At the ωB97X-D3(BJ) level, gaseous SiI(NMe2)⁻ (doublet, anion of: (dimethylamido)iodosilicon) shows a Hirshfeld charge on the Si atom of -0.20 e, a Hirshfeld charge on the I atom of -0.46 e, a Hirshfeld charge on the dimethylamido ligand of -0.35 e, a Hirshfeld spin population on the Si atom of 0.79, a Hirshfeld spin population on the I atom of 0.07 and a Hirshfeld spin population on the dimethylamido ligand of 0.14.

According to ωB97X-D3(BJ), gaseous SiCl2(OH)2⁺ (doublet, cation of: dichlorodihydroxysilane) has a Hirshfeld charge on the Si atom of 0.60 e, a Hirshfeld charge on each Cl atom of 0.21 e, a Hirshfeld charge on each hydroxo ligand of -0.02 e, a Hirshfeld spin population on the Si atom of 0.01, a Hirshfeld spin population on each Cl atom of 0.50 and a Hirshfeld spin population on each hydroxo ligand of 0.00.